the gas-phase reaction SiMe3(OEt) + NH3 → SiMe2(NH2)(OEt) + CH4; transition-state theory on CCSD(T)//PBE0-D3(BJ) (remark: not checked against measurements; the barrier from the reactants' complex may be much higher); log10 of the pseudo-first-order rate constant in s⁻¹ at 100 Pa of co-reactant and 200 °C: -20.3; log10 of the pseudo-first-order rate constant in s⁻¹ at 100 Pa of co-reactant and 300 °C: -16.3; log10 of the pseudo-first-order rate constant in s⁻¹ at 100 Pa of co-reactant and 400 °C: -13.5
gas-phase reaction Ni(MeCp)2 + H2 → Ni(MeCp)H + MeCpH; transition-state theory on CCSD(T)//PBE0-D3(BJ) (remark: not checked against measurements; the saddle lies below the separated products; a large T1 diagnostic; the program warned about an electronic state; oxidative addition wasn't searched); log10 of the pseudo-first-order rate constant in s⁻¹ at 100 Pa of co-reactant and 200 °C: -15.6; log10 of the pseudo-first-order rate constant in s⁻¹ at 100 Pa of co-reactant and 300 °C: -12.2; log10 of the pseudo-first-order rate constant in s⁻¹ at 100 Pa of co-reactant and 400 °C: -9.8
the gas-phase reaction W(NtBu)2(NMe2)2 + H2O → W(NtBu)2(NMe2)(OH) + HNMe2; transition-state theory on PBE0-D3(BJ) (remark: not checked against measurements; the barrier from the reactants' complex may be much higher); log10 of the pseudo-first-order rate constant in s⁻¹ at 100 Pa of co-reactant and 200 °C: -1.2; log10 of the pseudo-first-order rate constant in s⁻¹ at 100 Pa of co-reactant and 300 °C: -0.8; log10 of the pseudo-first-order rate constant in s⁻¹ at 100 Pa of co-reactant and 400 °C: -0.4
the gas-phase reaction Si(OEt)4 + NH3 → Si(NH2)(OEt)3 + EtOH; transition-state theory on r2SCAN-D4//PBE0-D3(BJ) (remark: not checked against measurements; the barrier from the reactants' complex may be much higher); log10 of the pseudo-first-order rate constant in s⁻¹ at 100 Pa of co-reactant and 200 °C: -10.2; log10 of the pseudo-first-order rate constant in s⁻¹ at 100 Pa of co-reactant and 300 °C: -8.0; log10 of the pseudo-first-order rate constant in s⁻¹ at 100 Pa of co-reactant and 400 °C: -6.5
the gas-phase reaction SiH2I2 + HF → SiHFI2 + H2; transition-state theory on PBE0-D3(BJ) (remark: not checked against measurements; the barrier from the reactants' complex may be much higher); log10 of the pseudo-first-order rate constant in s⁻¹ at 100 Pa of co-reactant and 200 °C: -10.3; log10 of the pseudo-first-order rate constant in s⁻¹ at 100 Pa of co-reactant and 300 °C: -7.9; log10 of the pseudo-first-order rate constant in s⁻¹ at 100 Pa of co-reactant and 400 °C: -6.2
gas-phase reaction Rh(iPr-amd)(C2H4)2 + H2 → RhH(C2H4)2 + HiPr-amd, iPr-amd: N,N'-diisopropylacetamidinato; transition-state theory on r2SCAN-D4//PBE0-D3(BJ) (remark: not checked against measurements; the saddle lies below the separated products; oxidative addition wasn't searched); log10 of the pseudo-first-order rate constant in s⁻¹ at 100 Pa of co-reactant and 200 °C: -3.1; log10 of the pseudo-first-order rate constant in s⁻¹ at 100 Pa of co-reactant and 300 °C: -2.0; log10 of the pseudo-first-order rate constant in s⁻¹ at 100 Pa of co-reactant and 400 °C: -1.2
gas-phase reaction RuCp2 + H2O → RuCp(OH) + CpH; transition-state theory on r2SCAN-D4//PBE0-D3(BJ) (remark: not checked against measurements; the saddle lies below the separated products; the barrier from the reactants' complex may be much higher); log10 of the pseudo-first-order rate constant in s⁻¹ at 100 Pa of co-reactant and 200 °C: -18.1; log10 of the pseudo-first-order rate constant in s⁻¹ at 100 Pa of co-reactant and 300 °C: -13.2; log10 of the pseudo-first-order rate constant in s⁻¹ at 100 Pa of co-reactant and 400 °C: -10.2
gas-phase reaction Ni(MeCp)2 + H2O → Ni(MeCp)(OH) + MeCpH; transition-state theory on ωB97M(2)//PBE0-D3(BJ) (remark: not checked against measurements; far from the other functionals; the barrier from the reactants' complex may be much higher); log10 of the pseudo-first-order rate constant in s⁻¹ at 100 Pa of co-reactant and 200 °C: -12.8; log10 of the pseudo-first-order rate constant in s⁻¹ at 100 Pa of co-reactant and 300 °C: -10.1; log10 of the pseudo-first-order rate constant in s⁻¹ at 100 Pa of co-reactant and 400 °C: -8.3
the gas-phase reaction WO2Br2 + H2 → WO2HBr + HBr; transition-state theory on PBE0-D3(BJ) (remark: not checked against measurements); log10 of the pseudo-first-order rate constant in s⁻¹ at 100 Pa of co-reactant and 200 °C: -10.8; log10 of the pseudo-first-order rate constant in s⁻¹ at 100 Pa of co-reactant and 300 °C: -8.2; log10 of the pseudo-first-order rate constant in s⁻¹ at 100 Pa of co-reactant and 400 °C: -6.4
gas-phase reaction CrCp2 + NH3 → CrCp(NH2) + CpH; transition-state theory on PBE0-D3(BJ) (remark: not checked against measurements; a ground state's spin is unsure; the products need a change of spin; the barrier from the reactants' complex may be much higher); log10 of the pseudo-first-order rate constant in s⁻¹ at 100 Pa of co-reactant and 200 °C: -15.3; log10 of the pseudo-first-order rate constant in s⁻¹ at 100 Pa of co-reactant and 300 °C: -12.2; log10 of the pseudo-first-order rate constant in s⁻¹ at 100 Pa of co-reactant and 400 °C: -10.0
gas-phase reaction ZrEt4 + NH3 → ZrEt3(NH2) + C2H6; transition-state theory on ωB97M-V//PBE0-D3(BJ) (remark: not checked against measurements; the barrier from the reactants' complex may be much higher); log10 of the pseudo-first-order rate constant in s⁻¹ at 100 Pa of co-reactant and 200 °C: -1.2; log10 of the pseudo-first-order rate constant in s⁻¹ at 100 Pa of co-reactant and 300 °C: -0.7; log10 of the pseudo-first-order rate constant in s⁻¹ at 100 Pa of co-reactant and 400 °C: -0.4
gas-phase reaction TiMe4 + HF → TiMe3F + CH4; transition-state theory on PBE0-D3(BJ) (remark: not checked against measurements; the reactants first form a complex; the barrier from the reactants' complex may be much higher); log10 of the pseudo-first-order rate constant in s⁻¹ at 100 Pa of co-reactant and 200 °C: 4.0; log10 of the pseudo-first-order rate constant in s⁻¹ at 100 Pa of co-reactant and 300 °C: 3.9; log10 of the pseudo-first-order rate constant in s⁻¹ at 100 Pa of co-reactant and 400 °C: 3.8
the gas-phase reaction SiH3(NEt2) + HF → SiH3F + HNEt2; transition-state theory on ωB97M-V//PBE0-D3(BJ) (remark: not checked against measurements; the barrier from the reactants' complex may be much higher); log10 of the pseudo-first-order rate constant in s⁻¹ at 100 Pa of co-reactant and 200 °C: 1.2; log10 of the pseudo-first-order rate constant in s⁻¹ at 100 Pa of co-reactant and 300 °C: 1.4; log10 of the pseudo-first-order rate constant in s⁻¹ at 100 Pa of co-reactant and 400 °C: 1.5
the gas-phase reaction RuCpEt(CO)2 + NH3 → RuCp(NH2)(CO)2 + C2H6; transition-state theory on PBE0-D3(BJ) (remark: not checked against measurements; the barrier from the reactants' complex may be much higher); log10 of the pseudo-first-order rate constant in s⁻¹ at 100 Pa of co-reactant and 200 °C: -22.7; log10 of the pseudo-first-order rate constant in s⁻¹ at 100 Pa of co-reactant and 300 °C: -18.3; log10 of the pseudo-first-order rate constant in s⁻¹ at 100 Pa of co-reactant and 400 °C: -15.1
gas-phase reaction Ir(MeCp)(chd) + H2 → IrH(chd) + MeCpH, chd: 1,3-cyclohexadiene; transition-state theory on r2SCAN-D4//PBE0-D3(BJ) (remark: not checked against measurements; the saddle lies below the separated products; oxidative addition wasn't searched); log10 of the pseudo-first-order rate constant in s⁻¹ at 100 Pa of co-reactant and 200 °C: -15.2; log10 of the pseudo-first-order rate constant in s⁻¹ at 100 Pa of co-reactant and 300 °C: -10.7; log10 of the pseudo-first-order rate constant in s⁻¹ at 100 Pa of co-reactant and 400 °C: -7.5
the gas-phase reaction In(NMe2)3 + H2S → In(NMe2)2(SH) + HNMe2; transition-state theory on ωB97M(2)//ωB97M-V (remark: not checked against measurements; the reactants first form a complex; the barrier from the reactants' complex may be much higher); log10 of the pseudo-first-order rate constant in s⁻¹ at 100 Pa of co-reactant and 200 °C: 4.7; log10 of the pseudo-first-order rate constant in s⁻¹ at 100 Pa of co-reactant and 300 °C: 4.2; log10 of the pseudo-first-order rate constant in s⁻¹ at 100 Pa of co-reactant and 400 °C: 4.0
the gas-phase reaction SnI4 + HF → SnFI3 + HI; transition-state theory on r2SCAN-D4//PBE0-D3(BJ) (remark: not checked against measurements; the barrier from the reactants' complex may be much higher); log10 of the pseudo-first-order rate constant in s⁻¹ at 100 Pa of co-reactant and 200 °C: -4.2; log10 of the pseudo-first-order rate constant in s⁻¹ at 100 Pa of co-reactant and 300 °C: -2.9; log10 of the pseudo-first-order rate constant in s⁻¹ at 100 Pa of co-reactant and 400 °C: -1.9
gas-phase reaction InCl3 + H2S → InCl2(SH) + HCl; transition-state theory on r2SCAN-D4//PBE0-D3(BJ) (remark: not checked against measurements; the saddle lies below the separated products; the barrier from the reactants' complex may be much higher); log10 of the pseudo-first-order rate constant in s⁻¹ at 100 Pa of co-reactant and 200 °C: 4.6; log10 of the pseudo-first-order rate constant in s⁻¹ at 100 Pa of co-reactant and 300 °C: 4.3; log10 of the pseudo-first-order rate constant in s⁻¹ at 100 Pa of co-reactant and 400 °C: 4.1
gas-phase reaction Ti(OtBu)4 + H2O → Ti(OH)(OtBu)3 + tBuOH; transition-state theory on ωB97M(2)//PBE0-D3(BJ) (remark: not checked against measurements; the barrier from the reactants' complex may be much higher); log10 of the pseudo-first-order rate constant in s⁻¹ at 100 Pa of co-reactant and 200 °C: -1.7; log10 of the pseudo-first-order rate constant in s⁻¹ at 100 Pa of co-reactant and 300 °C: -1.2; log10 of the pseudo-first-order rate constant in s⁻¹ at 100 Pa of co-reactant and 400 °C: -0.8
the gas-phase reaction SiH2Cl2 + HF → SiHFCl2 + H2; transition-state theory on ωB97M-V//PBE0-D3(BJ) (remark: not checked against measurements; the barrier from the reactants' complex may be much higher); log10 of the pseudo-first-order rate constant in s⁻¹ at 100 Pa of co-reactant and 200 °C: -10.4; log10 of the pseudo-first-order rate constant in s⁻¹ at 100 Pa of co-reactant and 300 °C: -8.0; log10 of the pseudo-first-order rate constant in s⁻¹ at 100 Pa of co-reactant and 400 °C: -6.3
gas-phase reaction Ta(OMe)5 + SiH4 → TaH(OMe)4 + SiH3(OMe); transition-state theory on ωB97M(2)//PBE0-D3(BJ) (remark: not checked against measurements; the saddle lies below the separated products); log10 of the pseudo-first-order rate constant in s⁻¹ at 100 Pa of co-reactant and 200 °C: -1.7; log10 of the pseudo-first-order rate constant in s⁻¹ at 100 Pa of co-reactant and 300 °C: -1.2; log10 of the pseudo-first-order rate constant in s⁻¹ at 100 Pa of co-reactant and 400 °C: -0.8
gas-phase reaction CoCp2 + H2 → CoCpH + CpH; transition-state theory on PBE0-D3(BJ) (remark: not checked against measurements; the saddle lies below the separated products; a ground state's spin is unsure; the products need a change of spin; oxidative addition wasn't searched); log10 of the pseudo-first-order rate constant in s⁻¹ at 100 Pa of co-reactant and 200 °C: -10.3; log10 of the pseudo-first-order rate constant in s⁻¹ at 100 Pa of co-reactant and 300 °C: -7.7; log10 of the pseudo-first-order rate constant in s⁻¹ at 100 Pa of co-reactant and 400 °C: -5.9
gas-phase reaction WOBr4 + SiH4 → W(O)HBr3 + SiH3Br; transition-state theory on CCSD(T)//PBE0-D3(BJ) (remark: not checked against measurements); log10 of the pseudo-first-order rate constant in s⁻¹ at 100 Pa of co-reactant and 200 °C: -5.4; log10 of the pseudo-first-order rate constant in s⁻¹ at 100 Pa of co-reactant and 300 °C: -4.0; log10 of the pseudo-first-order rate constant in s⁻¹ at 100 Pa of co-reactant and 400 °C: -3.0
gas-phase reaction NbF5 + SiH4 → NbHF4 + SiH3F; transition-state theory on r2SCAN-D4//PBE0-D3(BJ) (remark: not checked against measurements); log10 of the pseudo-first-order rate constant in s⁻¹ at 100 Pa of co-reactant and 200 °C: -5.0; log10 of the pseudo-first-order rate constant in s⁻¹ at 100 Pa of co-reactant and 300 °C: -3.6; log10 of the pseudo-first-order rate constant in s⁻¹ at 100 Pa of co-reactant and 400 °C: -2.6
gas-phase reaction WO2Br2 + NH3 → WO2Br(NH2) + HBr; transition-state theory on PBE0-D3(BJ) (remark: not checked against measurements; the barrier from the reactants' complex may be much higher); log10 of the pseudo-first-order rate constant in s⁻¹ at 100 Pa of co-reactant and 200 °C: -3.6; log10 of the pseudo-first-order rate constant in s⁻¹ at 100 Pa of co-reactant and 300 °C: -2.5; log10 of the pseudo-first-order rate constant in s⁻¹ at 100 Pa of co-reactant and 400 °C: -1.7
gas-phase reaction OsCp2 + NH3 → OsCp(NH2) + CpH; transition-state theory on ωB97M(2)//PBE0-D3(BJ) (remark: not checked against measurements; the saddle lies below the separated products; the barrier from the reactants' complex may be much higher); log10 of the pseudo-first-order rate constant in s⁻¹ at 100 Pa of co-reactant and 200 °C: -24.7; log10 of the pseudo-first-order rate constant in s⁻¹ at 100 Pa of co-reactant and 300 °C: -18.5; log10 of the pseudo-first-order rate constant in s⁻¹ at 100 Pa of co-reactant and 400 °C: -14.3
gas-phase reaction Zn(NMe2)2 + H2O → Zn(NMe2)(OH) + HNMe2; transition-state theory on r2SCAN-D4//PBE0-D3(BJ) (remark: not checked against measurements; the saddle lies below the separated products; the reactants first form a complex; the barrier from the reactants' complex may be much higher); log10 of the pseudo-first-order rate constant in s⁻¹ at 100 Pa of co-reactant and 200 °C: 6.6; log10 of the pseudo-first-order rate constant in s⁻¹ at 100 Pa of co-reactant and 300 °C: 6.0; log10 of the pseudo-first-order rate constant in s⁻¹ at 100 Pa of co-reactant and 400 °C: 5.6
the gas-phase reaction NbCl5 + H2O → NbCl4(OH) + HCl; transition-state theory on CCSD(T)//PBE0-D3(BJ) (remark: not checked against measurements; the barrier from the reactants' complex may be much higher); log10 of the pseudo-first-order rate constant in s⁻¹ at 100 Pa of co-reactant and 200 °C: 1.1; log10 of the pseudo-first-order rate constant in s⁻¹ at 100 Pa of co-reactant and 300 °C: 1.4; log10 of the pseudo-first-order rate constant in s⁻¹ at 100 Pa of co-reactant and 400 °C: 1.7
gas-phase reaction Cu(dmap) + H2O → Cu(OH) + Hdmap, dmap: 1-dimethylamino-2-propoxo; transition-state theory on PBE0-D3(BJ) (remark: not checked against measurements; the saddle lies below the separated products; the reactants first form a complex; the barrier from the reactants' complex may be much higher); log10 of the pseudo-first-order rate constant in s⁻¹ at 100 Pa of co-reactant and 200 °C: 3.2; log10 of the pseudo-first-order rate constant in s⁻¹ at 100 Pa of co-reactant and 300 °C: 4.0; log10 of the pseudo-first-order rate constant in s⁻¹ at 100 Pa of co-reactant and 400 °C: 4.5
gas-phase reaction Cr(hfac)3 + H2O → Cr(OH)(hfac)2 + Hhfac, hfac: hexafluoroacetylacetonato; transition-state theory on ωB97M(2)//PBE0-D3(BJ) (remark: not checked against measurements; the saddle lies below the separated products; the barrier from the reactants' complex may be much higher); log10 of the pseudo-first-order rate constant in s⁻¹ at 100 Pa of co-reactant and 200 °C: -8.1; log10 of the pseudo-first-order rate constant in s⁻¹ at 100 Pa of co-reactant and 300 °C: -6.2; log10 of the pseudo-first-order rate constant in s⁻¹ at 100 Pa of co-reactant and 400 °C: -4.9
the gas-phase reaction Cr(iPr-amd)3 + H2O → Cr(OH)(iPr-amd)2 + HiPr-amd, iPr-amd: N,N'-diisopropylacetamidinato; transition-state theory on ωB97M-V//PBE0-D3(BJ) (remark: not checked against measurements; the saddle lies below the separated products; the barrier from the reactants' complex may be much higher); log10 of the pseudo-first-order rate constant in s⁻¹ at 100 Pa of co-reactant and 200 °C: -5.6; log10 of the pseudo-first-order rate constant in s⁻¹ at 100 Pa of co-reactant and 300 °C: -4.4; log10 of the pseudo-first-order rate constant in s⁻¹ at 100 Pa of co-reactant and 400 °C: -3.4
gas-phase reaction VO(OiPr)3 + HF → VOF(OiPr)2 + iPrOH; transition-state theory on ωB97M-V//PBE0-D3(BJ) (remark: not checked against measurements; the barrier from the reactants' complex may be much higher); log10 of the pseudo-first-order rate constant in s⁻¹ at 100 Pa of co-reactant and 200 °C: 1.2; log10 of the pseudo-first-order rate constant in s⁻¹ at 100 Pa of co-reactant and 300 °C: 1.5; log10 of the pseudo-first-order rate constant in s⁻¹ at 100 Pa of co-reactant and 400 °C: 1.7